| Crystal | Symmetry | Case | Method | Remark | Excess energy per unit surface area vs. the bulk and free H2 molecules [J/m²] |
|---|---|---|---|---|---|
| Ge | Ia-3 | (110) surface, 7.4 Å film, hydrogen-capped | BLYP | doubtful: it includes the strain energy of another functional's geometry | 0.319 |
| cubic diamond (C) | - | (110) surface, H-terminated 12.6 Å slab | PBEsol | doubtful: it includes the strain energy of another functional's geometry | -0.804 |